Q: What does r2SCANh give for Cs8PdSn7I8O48 in P312?
A: The computed Eg is 3.7 eV.

Task: estimate the HSE06 with spin-orbit coupling result for NaCaSbTe3 in Cm.
Answer: computed Eg 1.2 eV

Task: estimate the r²SCAN result for magnesium scandium oxide (MgSc₂O₄) in Fd3̄m, No. 227.
Answer: stabilisation energy of the self-trapped hole relative to the delocalised hole 0.44 eV and separation between the STH level and the top of the valence band 1.57 eV

Task: estimate the r2SCAN+rVV10 result for potassium neodymium chloride (KNdCl₄) in P4/mmm, No. 123 (remark: 4f moments left out).
Answer: net magnetic moment μ 0.0 μ_B/atom